Computed values

When O trapped at a vacancy of C in VC (Fm-3m) (O next to 6 V) is calculated with RPBE on rescaled r2SCAN geometries (remark: not checked against measurements; run without spin, though r2SCAN would give the crystal moments), the E_b of interstitial O to the vacancy (no ZPE, E_b > 0 for attraction) is 2.57 eV and the E_b(O–vacancy) for interstitial O (positive = bound, incl. r²SCAN ZPE) is 2.57 eV.